* Mg3SnGe5P6 in Cm: DFT (r2SCAN) D(E) averaged from about 0.4 eV below to about 0.4 eV above E$_F$ 0.229 states/eV per atom
* cubic BaTiO3 in Pm-3m, -1.6% biaxial strain in the (001) plane: DFT (r2SCAN) theoretical density 6.186 g/cc, average nearest-neighbour interatomic distance 2.141 Å, shortest O–X distance (X in the first shell) 1.967 Å, maximum distance from O to its first-shell neighbors 2.023 Å, ε$_{zz}$ (z normal to the (001) plane) 1.200 % [experiment: unstrained BaTiO3 (cubic, Pm-3m): density 6.017 g/cm³ (above 393 K)]